We ran rev-vdW-DF2 on an isolated sheet of ReSTe [#160] (1 layer thick) and found that its theoretical band gap is 0.00 eV. We ran HSE06 hybrid DFT on an isolated sheet of GeSb<sub>2</sub>SeTe<sub>3</sub> and found that its theoretical band gap is 0.43 eV. When the (11-20) surface of α-LiAlO2 [R-3m] (5.6 Å film) is calculated with DFT (PBE), the theoretical band gap is 3.50 eV. We ran RPBE on the α-Rh<sub>2</sub>O<sub>3</sub>(0001) surface (7.0-Å-thick slab) and found that its theoretical band gap is 0.33 eV. As measured, bulk Rh2O3 (I, R-3c) has a band gap of 1.4 eV.